First-principles data

compound & space group & functional & result \\
\hline
Cs₃Dy₃PaS₈ & R3̄m, no. 166 & r2SCAN+rVV10 shifted to the HSE06 gap & n(0) 2.09; ε∞ 4.38; refractive index n (λ = 589 nm) 2.21; Δn (long-wavelength limit) 0.097; birefringence at 589 nm 0.203; direct optical absorption onset E_onset at 1 μm⁻¹ 2.08 eV \\
TlLuGeS3 & P21/m & r2SCAN+rVV10 shifted to the HSE06 gap & n(0) 2.78; ε∞ 7.71; refractive index n (λ = 589 nm) 3.15; Δn (long-wavelength limit) 0.281; birefringence at 589 nm 0.686; direct optical absorption onset E_onset at 1 μm⁻¹ 1.88 eV \\
CaCdMnF₆ & P4₂nm, no. 102 & r2SCAN+U shifted to the HSE06 gap & n(0) 1.48; ε∞ 2.19; refractive index n (λ = 589 nm) 1.49; Δn (long-wavelength limit) 0.025; birefringence at 589 nm 0.025; Vd 68 \\
Rb3BrCl2 & Immm & r2SCAN+rVV10 shifted to the HSE06 gap & n(0) 1.57; ε∞ 2.45; refractive index n (λ = 589 nm) 1.58; Δn (long-wavelength limit) 0.001; birefringence at 589 nm 0.001; Vd 45 \\